Simulation summary

formula & system & theory & remark & result \\
\hline
BeS (110) grown on tetragonal GeO2 (100) & - & r2SCAN+rVV10 & - & ideal work of separation (W_sep) 0.19 J m⁻²; shortest interatomic distance across the interface 3.12 angstrom; interface dipole (ID) -0.05 eV \\
V3Nb on amorphous ZrO2 & - & DFT-r2SCAN & a learned potential made the glass & metal work function after separation from the dielectric 3.840 eV; W_sep (unrelaxed) 3.603 J m⁻² \\
FePt (100)/hexagonal CuAlO2 (10-10) contact & - & r2SCAN+rVV10 with HSE06 band edges & this method failed a lab check: a barrier's change between two metals on one substrate & n-SBH 1.72 eV; p-SBH 1.78 eV \\
GaAsSb (Sb content 12.5%)–InAlAs (In content 43.75%) heterointerface, coherently strained to (001)-oriented In0.3125Ga0.6875As & - & HSE06 + SOC & - & barrier height for electrons going from GaAs0.875Sb0.125 to In0.4375Al0.5625As 0.328 eV; barrier height for holes going from GaAs0.875Sb0.125 to In0.4375Al0.5625As 0.467 eV; computed bandgap of GaAs0.875Sb0.125 0.823 eV; computed bandgap of In0.4375Al0.5625As 1.619 eV \\
HgMgTe (Hg content 25%)–MgTe heterointerface, coherently strained to (001)-oriented CdTe & - & HSE06 + SOC & - & barrier height for electrons going from Hg0.25Mg0.75Te to MgTe 0.799 eV; barrier height for holes going from Hg0.25Mg0.75Te to MgTe 0.337 eV; computed bandgap of Hg0.25Mg0.75Te 1.799 eV; computed bandgap of MgTe 2.935 eV \\
SiGe (110) grown on BaSrTi2O6 (100) [perovskite (110)] & - & r2SCAN+rVV10 & - & ideal work of separation (W_sep) 1.75 J m⁻²; shortest interatomic distance across the interface 1.70 angstrom; interface dipole (ID) 1.35 eV \\
Gd on InP(001) & - & r2SCAN with HSE06 band edges & this method failed a lab check: a barrier's change between two contacts on one III–V crystal; this method failed a lab check: a barrier's change between two nitrides or other such compounds on Si or Ge; 4f levels left out & n-SBH -0.11 eV; p-SBH 1.44 eV \\
TiAlN2 (001) [rock salt (100)] grown on NaHF2 (11-20) & - & r2SCAN+rVV10 & this method failed a lab check: work of separation & ideal work of separation (W_sep) 1.16 J m⁻² \\
Zn-for-Ga substitution at the Pd/GaN interface, Pd(001) on GaN(0001) & incorporated dose: 1.42x10^14 at/cm2 & DFT-r2SCAN & the reference site may not be converged; a lone dopant may differ; an idealized interface; this method failed its lab check on Si and Ge & dopant energy at the interface relative to that in bulk GaN -1.00 eV \\
interface between ZrGe2 and CdZnTe2 (110) & - & DFT-r2SCAN & - & interface energy E_int 0.52 J m⁻² \\
LaRh2 (111)/Bi2Se3 (0001) contact & - & r2SCAN+rVV10 with HSE06 band edges & this method failed a lab check: a barrier's change between two metals on one substrate & p-SBH 0.69 eV \\
Tc (0001)/SmSI (0001) contact & - & r2SCAN+rVV10 with HSE06 band edges & this method failed a lab check: a barrier's change between two metals on one substrate; 4f levels left out & n-SBH 0.44 eV; p-SBH 2.74 eV \\
interface between YH2 and InGaAs2 (110) & - & DFT-r2SCAN & - & interface energy E_int 0.16 J m⁻² \\
interface between crystalline AgAl and a-Al2O3, with 2 O/nm² at the interface & - & r2SCAN with HSE06 band edges & a learned potential made the glass; doubtful & p-SBH 4.48 eV \\
ZrW2 (100) grown on PrScO3 (100) & - & r2SCAN+rVV10 & this method failed a lab check: work of separation & ideal work of separation (W_sep) 2.03 J m⁻² \\
ZrGe2 (010) grown on Hf5Si3 (10-10) & - & r2SCAN+rVV10 & - & ideal work of separation (W_sep) 4.11 J m⁻²; shortest interatomic distance across the interface 2.77 angstrom; Φ(ZrGe2) − Φ(Hf5Si3) 1.49 eV \\
a-Be0.6Nd0.4O1.2/InP interface & - & DFT-r2SCAN & a learned potential made the glass; this method failed its lab check & ρ (insulator) 5.232 g/cc; electronic contribution to the insulator's dielectric constant 3.547 \\
I4/mmm NbGa3(101) on P4/nmm LaOF(101) & - & r2SCAN+rVV10 & this method failed a lab check: work of separation & ideal work of separation (W_sep) 1.03 J m⁻² \\
TiC (100) grown on BaZnF4 (010) & - & r2SCAN+rVV10 & - & shortest interatomic distance across the interface 2.29 angstrom; interface dipole (ID) 0.91 eV \\
1L-GaS/1L-BiI3 & - & r2SCAN+rVV10 with HSE06 band edges & this method failed a lab check: barrier for holes & barrier height for holes going from BiI3 to GaS 0.009 eV \\
Mo3Te4 (01-12) grown on Ag3PSe4 (110) & - & r2SCAN+rVV10 & - & shortest interatomic distance across the interface 2.66 angstrom; interface dipole (ID) -0.11 eV \\
Nb3Ir on ZnO(10-10) & - & r2SCAN with HSE06 band edges & this method failed its lab check & n-SBH -0.14 eV; p-SBH 2.64 eV \\
Ag (100) grown on Te2SO7 (010) & - & r2SCAN+rVV10 & this method failed a lab check: work of separation & ideal work of separation (W_sep) 0.20 J m⁻² \\
interface between La2Ni3 and Ga2AsP (001) & - & r2SCAN with HSE06 band edges & this method failed its lab check & n-SBH 0.80 eV; p-SBH 1.01 eV \\